First-principles data

Li3AtCl2 (Imm2)
functional: r2SCAN
⟨V<sub>Bader</sub>⟩(Li): 4.0 Å^3
⟨V<sub>Bader</sub>⟩(At): 59.4 Å^3
⟨V<sub>Bader</sub>⟩(Cl): 39.1 Å^3

La2Cu2O5 (C2/c)
functional: r2SCAN
effective mass of electrons: 7.80 m₀

C<sub>15</sub>H<sub>17</sub>BrO<sub>3</sub>S (P-1)
functional: r2SCAN + SOC
spin splitting of the valence band: 0.00 meV
spin-splitting parameter α of the valence band: 0.00 eV Å
conduction band spin-splitting energy: 0.00 meV
conduction-band spin-splitting coefficient α: 0.00 eV Å

RbGa(SeO3)(SeO4) (R-3m)
functional: r2SCAN
hull distance: 7 meV atom⁻¹
cohesion energy: 3.90 eV per atom
ρ: 4.11 g/cm³

Y<sub>3</sub>Ag<sub>4</sub>Ge<sub>4</sub> (Immm)
functional: r2SCAN
bulk modulus: 94 GPa

C<sub>15</sub>H<sub>10</sub>ClNO (P-1)
functional: HSE06
computed minimum direct band gap: 4.01 eV
computed band gap including spin-orbit coupling: 4.01 eV

SrPd4Pt2 (I4/mmm)
functional: r2SCAN
density of states at the Fermi energy: 1.04 per eV per atom

C<sub>8</sub>H<sub>24</sub>F<sub>6</sub>N<sub>7</sub>NiP (P-1)
functional: r2SCAN+rVV10
modulus of rigidity: 10.1 GPa
elastic modulus (E): 25.4 GPa
transverse contraction ratio: 0.25
ρ: 1.84 g/cm³
bulk modulus of elasticity: 16.4 GPa
universal elastic anisotropy (A<sub>U</sub>): 1.0

Sc7Au2Te2 (Imm2)
functional: r2SCAN
avg. Bader charge (Sc): 1.36 e
avg. Bader charge (Au): -3.02 e
avg. Bader charge (Te): -1.75 e

Tl<sub>2</sub>CrUCl<sub>8</sub> (P-1)
functional: r2SCAN+U+rVV10
⟨V<sub>Bader</sub>⟩(Tl): 30.7 Å^3
⟨V<sub>Bader</sub>⟩(Cr): 12.2 Å^3
⟨V<sub>Bader</sub>⟩(U): 19.1 Å^3
⟨V<sub>Bader</sub>⟩(Cl): 30.9 Å^3

Ti<sub>6</sub>PtSn (Pm-3)
functional: r2SCAN
Sn 5p orbital occupancy per atom: 3.3
occupied Sn 5p band center relative to the Fermi level: -3.15 eV

ZrRh<sub>4</sub>In<sub>3</sub> (I4/mmm)
functional: r2SCAN
elastic stiffness constant C<sub>11</sub>: 255 GPa
elastic stiffness constant C<sub>12</sub>: 118 GPa
elastic stiffness constant C<sub>13</sub>: 151 GPa
elastic stiffness constant C<sub>33</sub>: 223 GPa
elastic stiffness constant C<sub>44</sub>: 88.4 GPa
elastic stiffness constant C<sub>66</sub>: 96.6 GPa